DFT results

We ran r2SCAN meta-GGA on monoclinic Hf2ZrSe3S3 (space group Cm) (remark: doubtful: it includes the strain energy of another functional's geometry) and found that its mixing enthalpy with respect to P-31m ZrHf2Se6 and P-31m ZrHf2S6 is 1.114 meV/atom.